PBEsol predicts that the (10-10) surface of 6H-ZnS (space group P63mc) (10.9 Å film) has an electron affinity (EA) of 4.16 eV. Experiment gives ZnS (cubic, F-43m) an electron affinity of 3.9 eV (298 K). PBE gives a neutral Y-site vacancy (V(Y)) in zinc-blende YN (32-atom simulation cell) a net spin magnetization integrated over the cell of 3 μB and a maximum local spin moment of 0.347 μB.